Computed values

Within DFT (r2SCAN), Cs1 F9 Hg3 in P6/mmm is found to have a shortest Hg–F distance of 2.15 angstrom and a shortest Cs–F distance of 3.51 angstrom.

Al3 Hf2 Ir2 Ni1 Sc1 in Amm2 was studied in DFT (r2SCAN), where its shortest Ni–Al distance equals 2.43 angstrom, its shortest Ir–Al distance equals 2.71 angstrom, its shortest Hf–Ir distance equals 2.73 angstrom and its shortest Sc–Ir distance equals 2.78 angstrom.